| Formula | Space group | Theory | Volume per atom [Å³/atom] |
|---|---|---|---|
| intermetallic TbYNi₄ | F4̄3m, #216 | GGA-PBEsol | 14.6 |